Calculated properties

Q: What does r²SCAN give for natrotantite (Ta4Na2O11)?
A: The mass per unit volume is 7.69 g/cm3, the E_compound − E_competing phases is -7 meV atom⁻¹ and the cohesive energy is 6.83 eV per atom.
As measured, it has a density of 7.706 g/cm³ (natrotantite, calculated from X-ray cell).

Task: estimate the r²SCANh result for LuAg16Ga7Al8S32 (I-4).
Answer: mass per unit volume 4.36 g/cm3 and E_compound − E_competing phases 16 meV atom⁻¹

Task: estimate the r²SCAN result for Ga3AlN4 (Cm).
Answer: mass per unit volume 5.45 g/cm3, E_compound − E_competing phases 4 meV atom⁻¹ and cohesive energy 4.80 eV per atom

Task: estimate the r²SCAN result for Ta6Ca4O19 (I23).
Answer: mass per unit volume 6.49 g/cm3, E_compound − E_competing phases 117 meV atom⁻¹ and cohesive energy 6.98 eV per atom